Calculated properties

According to RPBE//rev-vdW-DF2, the reaction SiH3Cl* → SiH2Cl* + H* on Si-terminated NiSi2(111) precovered with 1.7 PF3 per nm² (surface cell area 1.15 nm²) has an energy of the activated complex relative to the reactant in the gas phase of 0.92 eV and a coverage-induced shift of the transition-state energy from its clean-surface value, both relative to the gas phase of 0.15 eV.
According to rev-vdW-DF2, CH3CH2I* dissociation to CH3CHI* and H* on Ir(111) with 1.9 preadsorbed methylcyclopentadienyl groups per nm² (surface cell area 1.61 nm²) (remark: this method missed its lab check on clean surfaces' barriers; the barrier may be too high, as the path starts above the reactants' lowest state; any barrier to entering the layer is left out) has an energy of the activated complex relative to the reactant in the gas phase of 0.09 eV.
According to r²SCAN+rVV10//rev-vdW-DF2, RhCl(CO)2* dissociation to Rh(CO)2* + Cl* on CO/Rh(211) with 7.5 CO species/nm² (surface cell area 1.07 nm²) (remark: the same calculation in rev-vdW-DF2 missed its lab check on clean surfaces' barriers; any barrier to entering the layer is left out; the slab's lower magnetic state isn't used) has an energy of the activated complex relative to the reactant in the gas phase of -3.37 eV.
According to optB88-vdW//rev-vdW-DF2, the reaction Ru(Me-amd)2(CO)2* → Ru(CH3NC(CH3)NCH2)(Me-amd)(CO)2* + H* on Ru(10-15) precovered with 5.9 CO per nm² (1.69 nm² cell, Me-amd: N,N'-dimethylacetamidinate) (remark: the same calculation in rev-vdW-DF2 missed its lab check on clean surfaces' barriers; any barrier to entering the layer is left out) has an energy of the activated complex relative to the reactant in the gas phase of -4.09 eV.
According to optB88-vdW//rev-vdW-DF2, SiH3Cl* → SiH2Cl* + H* on Si-terminated C54-TiSi2(111) with preadsorbed CH3 at 10.3 nm⁻² (surface cell area 1.36 nm²) (remark: the same calculation in rev-vdW-DF2 missed its lab check on clean surfaces' barriers; the layer has a lower arrangement that the search missed; the surface itself rearranges; counts from the reactant's rearranged layer; the top may be too high, as its layer is in a higher form than the reactant's; may include a further rebuilding of the surface; the barrier may be too low, as DFT didn't follow the whole path) has an energy of the activated complex relative to the reactant in the gas phase of 1.79 eV.
According to rev-vdW-DF2, the reaction Rh(CH2CHCH2)(CO)2* → Rh(CH2CHCH)(CO)2* + H* on Si-terminated MnP-type RhSi(011) (axes b < a < c) precovered with 3.8 CH2CHCH2 per nm² (surface cell area 1.58 nm²) (remark: this method missed its lab check on clean surfaces' barriers; the layer has a lower arrangement that the search missed; the barrier may be far too high, as the path may not begin at the reactant's lowest pose; the barrier may be too low, as DFT didn't follow the whole path; any barrier to entering the layer is left out) has an energy of the activated complex relative to the reactant in the gas phase of -0.42 eV.
At the RPBE//rev-vdW-DF2 level, the reaction H2O2* → 2 OH* on Mo(110) precovered with 8.9 Cl per nm² (1.12 nm² cell) (remark: the barrier may be too high, as the path starts above the reactants' lowest state; the layer rearranges into a higher form than its reference, and a lower one may exist; the saddle is mainly another motion than the bond's breaking) shows an energy of the activated complex relative to the reactant in the gas phase of 1.47 eV.
According to rev-vdW-DF2, WOCl4* dissociation into WCl4* and O* on the Si-terminated (112) surface of tetragonal WSi2 with 6.4 preadsorbed Cl atoms per nm² (surface cell area 1.24 nm²) (remark: this method missed its lab check on clean surfaces' barriers; the layer has a lower arrangement that the search missed; the saddle has no imaginary mode on a rigid slab; the surface itself rearranges; the layer rearranges into a higher form than its reference, and a lower one may exist; may include a further rebuilding of the surface; DFT didn't follow the whole path; the saddle is mainly another motion than the bond's breaking) has an energy of the activated complex relative to the reactant in the gas phase of 0.95 eV.
At the rev-vdW-DF2 level, the reaction Ni(CH2CHCH2)(Cp)* → Ni(cyclo[CCHCHCHCH])(CH2CHCH2)* + H* on Ni/Si-terminated NiSi(111) precovered with 3.5 CH3 per nm² (surface cell area 1.16 nm²) (remark: this method missed its lab check on clean surfaces' barriers; the barrier may be far too high, as the path may not begin at the reactant's lowest pose; the layer rearranges into a higher form than its reference, and a lower one may exist) shows an energy of the activated complex relative to the reactant in the gas phase of 0.02 eV.
At the optB88-vdW//rev-vdW-DF2 level, SiH3Cl* → SiH2Cl* + H* on F-precovered, Si-terminated NbSi2(10-12) (16.3 F/nm²) (surface cell area 1.53 nm²) (remark: the same calculation in rev-vdW-DF2 missed its lab check on clean surfaces' barriers; the layer has a lower arrangement that the search missed; the surface itself rearranges; the layer rearranges into a lower form than its reference; may include a further rebuilding of the surface; only an estimate, as no saddle converged) shows an energy of the activated complex relative to the reactant in the gas phase of 0.91 eV and a coverage-induced shift of the transition-state energy from its clean-surface value, both relative to the gas phase of 1.72 eV.
According to r²SCAN+rVV10//rev-vdW-DF2, the elementary step SiH3CH3* → CH3* + SiH3* on the Si-terminated tetragonal MoSi2(112) slab bearing 19.4 Mo per nm² (surface cell area 1.24 nm²) (remark: the same calculation in rev-vdW-DF2 missed its lab check on clean surfaces' barriers) has an energy of the activated complex relative to the reactant in the gas phase of -2.05 eV.
According to RPBE//rev-vdW-DF2, the reaction SiCl4* → SiCl3* + Cl* on Co/Si-terminated CoSi(100) precovered with 2.6 acac per nm² (1.56 nm² cell, acac: acetylacetonate) has an energy of the activated complex relative to the reactant in the gas phase of 2.26 eV.
At the rev-vdW-DF2 level, the reaction Co(CH2CHCH2)(CO)3* → Co(CO)3* + CH2CHCH2* on Si-terminated CoSi2(111) precovered with 5.4 CH3 per nm² (1.49 nm² cell) (remark: this method missed its lab check on clean surfaces' barriers; the barrier may be far too high, as the path may not begin at the reactant's lowest pose; the surface itself rearranges; a lower path may have been missed) shows an energy of the activated complex relative to the reactant in the gas phase of 0.41 eV.
At the rev-vdW-DF2 level, the reaction Sc(Me-amd)Cp2* → Sc(Me-amd)(Cp)* + (Cp)* on Al/Sc-terminated Al3Sc(111) precovered with 3.4 C2H5 per nm² (2.03 nm² cell, Me-amd: N,N'-dimethylacetamidinate) (remark: this method missed its lab check on clean surfaces' barriers; any barrier to entering the layer is left out) shows an energy of the activated complex relative to the reactant in the gas phase of 0.27 eV.
According to RPBE//rev-vdW-DF2, the reaction Ni(iPr-amd)2* → Ni(CH3CH(CH2)NC(CH3)NCH(CH3)CH3)(iPr-amd)* + H* on Al/Ni-terminated NiAl(110) precovered with 21.9 Ni per nm² (1.64 nm² cell, iPr-amd: N,N'-diisopropylacetamidinate) (remark: the barrier may be far too high, as the path may not begin at the reactant's lowest pose; the surface itself rearranges; the program warned about an electronic state) has an energy of the activated complex relative to the reactant in the gas phase of 0.31 eV.
According to optB88-vdW//rev-vdW-DF2, the reaction Ru(C6H6)(chd)* → Ru(cyclo[CCHCHCHCHCH])(chd)* + H* on Al-terminated RuAl(100) precovered with 1.2 chd per nm² (1.61 nm² cell, chd: 1,3-cyclohexadiene) (remark: the same calculation in rev-vdW-DF2 missed its lab check on clean surfaces' barriers; the barrier may be too low, as DFT didn't follow the whole path; any barrier to entering the layer is left out) has an energy of the activated complex relative to the reactant in the gas phase of -0.25 eV.